{"compound": "Nb2CrFe", "space_group": "Fm-3m", "method": "DFT (r2SCAN)", "density [g/cm³]": 8.508, "mean distance to the nearest neighbour [Å]": 2.650, "lattice constant a [Å]": 6.120, "mean distance from the Nb site to its 8 nearest neighbours [Å]": 2.650}
{"compound": "CsRbPtH2", "space_group": "R3m", "method": "DFT (r2SCAN)", "density [g/cm³]": 4.544, "mean distance to the nearest neighbour [Å]": 2.175, "lattice constant a [Å]": 5.394, "lattice constant c [Å]": 18.08, "mean distance from the Cs site to its 7 nearest neighbours [Å]": 3.229}